trigonal MoTiTaS₆ in P3m1 was studied in HSE06+D3(BJ), where its E_f equals -1.2 eV/atom.
Within DFT-LDA, orthorhombic ZnIr₂Ba₂ in Immm is found to have a density of electronic states g(E) within roughly 0.2 eV on either side of the Fermi level of 0.778 states/eV per atom.